Simulation summary

rhombohedral LiOsSb2O6 [R3, rhombohedral] (constrained to the LiOsBi2O6 lattice) was studied in AM05, where its DOS near EF (about ±0.2 eV) equals 0.538 states/eV per atom. A15 Ti3Ir [Pm-3n, cubic] (uniaxial strain ∥ [001]: +1%) was studied in HSEsol, where its DOS near EF (about ±0.2 eV) equals 0.783 states/eV per atom, its total energy per atom referenced to zero strain equals -0.453 meV atom⁻¹ and its uniaxial stress σ (positive in tension) equals -0.617 GPa. SnGe [P63mc] was studied in SCAN, where its DOS near EF (about ±0.2 eV) equals 0.030 states/eV per atom and its energy difference ΔE with respect to the P21 phase equals -93.22 meV atom⁻¹. Within AM05, In3P2As [I4/mmm] is found to have a DOS near EF (about ±0.2 eV) of 0.516 states/eV per atom.